Calculated properties

Compound & Symmetry & System & Functional & Remark & Average electron effective mass [m₀] \\
\hline
trigonal ordered K1.5Na0.5SeO3 & P-3, No. 147 & - & DFT-PBEsol & - & 1.36 \\
ScNbO4 & Cmmm & +6.75% shear strain between [001] and [100] & DFT-PBEsol & - & 0.83 \\
HfSnO4 & Pmc21 & - & GLLB-SC & - & 0.67 \\
Y3In5N8 & Cmm2 & -1.2% biaxial strain in the (001) plane & rVV10 & - & 0.18 \\
monoclinic ordered MoSSe0.25Te0.75 & Cm, No. 8 & - & GLLB-SC & doubtful: the gap is so narrow that the bands may be inverted & 0.61 \\
trigonal ordered W0.5Mo0.5SSe & P-3m1, No. 164 & uniaxially strained by -0.5% along [1-100] & DFT-PBEsol & doubtful & 0.66 \\
monoclinic silver tellurite & C2/m, No. 12 & uniaxially strained by -1% along [100] & DFT-PBE & - & 0.86 \\
triclinic Li4TeO5 & P-1, No. 2 & - & DFT-PBEsol & - & 0.65 \\
monoclinic Mn3Nb3Li4Te2O16 & Cm, No. 8 & - & DFT-r2SCAN & not the ground state; doubtful & 4.42 \\
Ga2Al2SiO8 & Cm & -0.75% biaxial strain in the (001) plane & DFT-PBEsol & - & 0.37 \\
cubic ordered Mg0.5Zn0.5Sc2O4 & F-43m, No. 216 & uniaxially strained by -2.4% along [001] & rev-vdW-DF2 & - & 0.57 \\
orthorhombic Mg5ZnS6 (magnesium zinc sulfide) & Cmmm, No. 65 & - & DFT-PBE & doubtful & 0.40 \\
defect chalcopyrite zinc indium telluride & - & - & DFT-PBEsol & - & 0.09 \\
cubic strontium stannate & - & - & RPBE & doubtful: the gap is so narrow that the bands may be inverted & 0.12 \\
Ge2COS & Cc & +0.75% biaxial strain in the (001) plane & MS2 & - & 0.35 \\
trigonal Sc2Ge2Te5 & P-3m1, No. 164 & P = 4 GPa & DFT-PBE & doubtful: the gap is so narrow that the bands may be inverted & 0.41 \\
orthorhombic AgLi2F3 (silver lithium fluoride) & Immm, No. 71 & P = 4.5 GPa & r²SCAN+D3(BJ) & - & 0.71 \\
SnGeSeTe & Pm & +5.4% shear strain between [100] and [010] & rev-vdW-DF2 & doubtful & 0.17 \\
tetragonal KBiHf2O6 (potassium bismuth hafnium oxide) & P4/mmm, No. 123 & - & DFT-PBEsol & - & 0.43 \\
B1 strontium telluride & - & +1.6% biaxial (001) strain at constant perpendicular cell length & DFT-PBEsol & doubtful & 0.35 \\
Mg3Cd2O5 & Immm & +2% biaxial strain in the (001) plane & DFT-PBEsol & - & 0.24 \\
monoclinic TiZr2GeO8 & Cm, No. 8 & +1% (100) biaxial strain & DFT (LDA) & - & 1.61 \\
InGa5Te6 (indium gallium telluride) & - & 2D sheet, in-plane strain: -1.2%, biaxial & DFT-PBEsol & - & 0.38 \\
α-boron suboxide & - & uniaxially strained by -4.5% along [0001] & SCAN & - & 0.34 \\